## Ag3 Nb1 S4 (P4̄3m), Ag interstitial, in the growth that favours it most
r2SCAN+rVV10 with HSE06 band edges results
formation energy (charge +1, Fermi level at VBM): -0.30 eV
formation energy (charge 0, Fermi level at VBM): 1.43 eV
formation energy (charge -1, Fermi level at VBM): 4.36 eV